Calculated properties

We ran GGA-PBEsol on HfZrTa2W4C8 [P-1] and found that its average DOS within approximately ±0.4 eV of the Fermi level is 0.257 states/eV per atom and its mixing energy relative to HfTaW2C4 and ZrTaW2C4 in the C2/m structure is 0.270 meV atom⁻¹.
We ran vdW-DF-cx on the neutral N interstitial in RhPt2Zn4 [I4/mmm] (28-atom cell) and found that its average DOS within approximately ±0.4 eV of the Fermi level is 0.299 states/eV per atom.